| compound | space group | case | theory | remark | highest zone-center phonon [cm⁻¹] |
|---|---|---|---|---|---|
| SrHfPt<sub>2</sub> | P4/mmm, #123 | - | SevenNet-l3i5 (machine-learned potential) | without LO-TO splitting | 164 |
| Cd<sub>4</sub>RhCu | I422, #97 | - | DFT-PBEsol | without LO-TO splitting | 222 |
| PbMg<sub>3</sub>SeTe<sub>3</sub> | P3m1, #156 | keeping the HgMg<sub>3</sub>SeTe<sub>3</sub> lattice | DFT-r2SCAN | without LO-TO splitting | 316 |
| CuPt | R-3m, #166 | - | SevenNet-l3i5 (machine-learned potential) | without LO-TO splitting | 245 |
| Co<sub>5</sub>As | Cmmm, #65 | - | DFT-PBEsol | without LO-TO splitting | 293 |
| Y<sub>3</sub>Au<sub>2</sub>Ag | P4/mmm, #123 | - | PET-MAD-S 1.6 (machine-learned potential) | without LO-TO splitting | 158 |
| PbSiGe2 | C2/m | - | PET-OMAD-S (machine-learned potential) | without LO-TO splitting | 358 |
| Pd<sub>2</sub>Si | I4/mmm, #139 | - | PET-OMAD-S (machine-learned potential) | without LO-TO splitting | 308 |
| MnCo<sub>2</sub>Sn<sub>3</sub> | Cmmm, #65 | (100)-plane biaxial strain: -1% | DFT-PBEsol | without LO-TO splitting | 280 |
| Sc2Fe2Al | Immm | - | DFT-r2SCAN | doubtful; without LO-TO splitting | 360 |
| NaO<sub>4</sub>Cl | I-42m, #121 | - | DFT-PBEsol | doubtful; without LO-TO splitting | 1078 |
| Ag<sub>3</sub>Al | Cmmm, #65 | - | PET-MAD-S 1.6 (machine-learned potential) | without LO-TO splitting | 201 |
| KCa2InBr6 | R3 | - | DFT-r2SCAN | without LO-TO splitting | 200 |
| Ca<sub>2</sub>PtNi<sub>3</sub> | R-3m, #166 | - | DFT-PBEsol | without LO-TO splitting | 253 |
| Rh<sub>2</sub>ZnAl | P4/mmm, #123 | - | DFT-r2SCAN | without LO-TO splitting | 350 |
| CaIn<sub>2</sub>O<sub>4</sub> | Cmcm, #63 | - | DFT-r2SCAN | without LO-TO splitting | 633 |
| Sn<sub>3</sub>S<sub>2</sub>Se<sub>4</sub> | P-3m1, #164 | (0001)-plane biaxial strain: +4.5% | PET-OMAD-S+D3(BJ) (machine-learned potential) | doubtful: it relaxed to a cell whose proportions differ from the given one's by over 8%; without LO-TO splitting | 276 |
| YGe3 | Cmcm | +2% uniaxial strain along [010], other dimensions held | CHGNet 0.3.0 (machine-learned potential) | without LO-TO splitting | 183 |
| SnGeSi<sub>4</sub> | Imm2, #44 | - | DFT-r2SCAN | without LO-TO splitting | 465 |
| Ta2Ti2C3 | R3m | - | DFT-PBEsol | without LO-TO splitting | 677 |
| Fe<sub>3</sub>Ge | Fm-3m, #225 | - | DFT-PBEsol | without LO-TO splitting | 268 |
| ordered Cd<sub>0.25</sub>Zn<sub>0.75</sub>Se | P-4m2, #115 | (110)-plane biaxial strain: +1.5% | Stillinger-Weber (force field) | without LO-TO splitting | 325 |
| InGa<sub>2</sub>AlSb<sub>4</sub> | I-4, #82 | - | DFT-r2SCAN | without LO-TO splitting | 303 |
| Be<sub>2</sub>Zn<sub>3</sub>SSe<sub>4</sub> | R3m, #160 | P = 2 GPa | DFT-PBEsol | without LO-TO splitting | 561 |